Computed values

r2SCAN predicts that Nb2Ni3RhAl6 (space group I4mm) (at 5 GPa) has a length of lattice vector a of 4.054 angstrom, a lattice parameter c of 19.36 angstrom, a ρ of 6.540 g/cc, a mean nearest-neighbour distance of 2.528 angstrom, a min. Ni–1NN distance of 2.448 angstrom and a maximum distance from Ni to its first-shell neighbors of 2.512 angstrom.
r²SCAN+D3(BJ) predicts that HfSnS₄ (space group P3̄m1, no. 164) (+1% biaxial strain parallel to (0001)) has a length of lattice vector a of 3.675 angstrom, a lattice parameter c of 11.74 angstrom, a ρ of 5.144 g/cc, a mean nearest-neighbour distance of 2.560 angstrom, a min. Sn–1NN distance of 2.573 angstrom and a maximum distance from Sn to its first-shell neighbors of 2.573 angstrom.
r²SCAN+D3(BJ) predicts that ZrTi2SnS8 (space group P2/m) has a length of lattice vector a of 6.146 angstrom, a lattice parameter b of 3.545 angstrom, a lattice parameter c of 11.63 angstrom, a ρ of 3.684 g/cc, a mean nearest-neighbour distance of 2.490 angstrom and a cell angle beta (conventional cell) of 90.75 °.
r2SCAN gives Mg2Cd3Se5 (space group I-4m2) a length of lattice vector a of 4.292 angstrom, a lattice parameter c of 30.16 angstrom, a ρ of 4.666 g/cc, a mean nearest-neighbour distance of 2.608 angstrom, a min. Cd–1NN distance of 2.651 angstrom and a maximum distance from Cd to its first-shell neighbors of 2.655 angstrom.
r2SCAN gives CaAu₂AgZn₂ (space group P3̄m1, no. 164) (-3% biaxial strain parallel to (0001)) a length of lattice vector a of 4.330 angstrom, a lattice parameter c of 6.960 angstrom, a ρ of 9.883 g/cc, a mean nearest-neighbour distance of 2.670 angstrom, a min. Ag–1NN distance of 2.796 angstrom and a maximum distance from Ag to its first-shell neighbors of 3.480 angstrom.
rVV10 gives Sn2TiSe4Te2 (space group C2/m) (at 1.5 GPa) a length of lattice vector a of 13.31 angstrom, a lattice parameter b of 3.799 angstrom, a lattice parameter c of 9.905 angstrom, a ρ of 5.789 g/cc, a mean nearest-neighbour distance of 2.676 angstrom and a min. Te–1NN distance of 2.805 angstrom.
r2SCAN gives CsHS (space group I4mm) a length of lattice vector a of 5.040 angstrom, a lattice parameter c of 7.985 angstrom, a ρ of 2.717 g/cc and a mean nearest-neighbour distance of 1.973 angstrom.
r2SCAN gives ordered Mg₀.₂₅Cd₀.₇₅O (space group Pmmm, no. 47) a length of lattice vector a of 3.233 angstrom, a lattice parameter b of 4.614 angstrom, a lattice parameter c of 6.560 angstrom, a ρ of 7.219 g/cc and a mean nearest-neighbour distance of 2.252 angstrom.
r2SCAN predicts that Na2LiAg3C6 (space group R32) (+2.25% uniaxial strain along [11-20]) has a length of lattice vector a of 7.143 angstrom, a lattice parameter c of 15.87 angstrom, a ρ of 3.128 g/cc, a mean nearest-neighbour distance of 1.749 angstrom, a min. Na–1NN distance of 2.578 angstrom and a maximum distance from Na to its first-shell neighbors of 2.598 angstrom.
r²SCAN+D3(BJ) gives TaPtSe₃Te (space group Cm, no. 8) (-3.6% biaxial strain parallel to (100)) a length of lattice vector a of 14.37 angstrom, a lattice parameter b of 3.509 angstrom, a lattice parameter c of 5.932 angstrom, a ρ of 9.019 g/cc, a mean nearest-neighbour distance of 2.535 angstrom and a min. Ta–1NN distance of 2.455 angstrom.
PBEsol predicts that NiAs-type NbS (space group P6₃/mmc, no. 194) has a length of lattice vector a of 3.254 angstrom, a lattice parameter c of 6.599 angstrom, a ρ of 6.859 g/cc and a mean nearest-neighbour distance of 2.500 angstrom. When NbS (P63/mmc) is measured, a = 3.32, c = 6.46 Å (NiAs type, 298 K).
r2SCAN gives CaBiSe₃ (space group C2/m, no. 12) a length of lattice vector a of 14.78 angstrom, a lattice parameter b of 5.619 angstrom, a lattice parameter c of 8.357 angstrom, a ρ of 5.146 g/cc, a mean nearest-neighbour distance of 2.723 angstrom and a cell angle beta (conventional cell) of 115.4 °.